First-principles data

α-cristobalite SiO2(101) slab with single (Q3) silanols at a coverage of 4.9 nm⁻², surface O atom (bonded to Si, and to Hf of the adsorbate; 0.4 Å below the adsorbate-free surface's top heavy atom) beside the adsorbed product of the step O-Hf(OEt)3* + H2O → O-Hf(OH)(OEt)2* + EtOH (earlier: Hf(OEt)4 monomer binds at O-H and loses OEt as EtOH), adsorbate coverage of 0.61 per nm² / r²SCAN on r²SCAN+rVV10 geometries (remark: the product may have lower forms) / Bader charge of O (ground state): -1.46 e / Bader charge of O (with the core hole, counting its charge): -0.83 e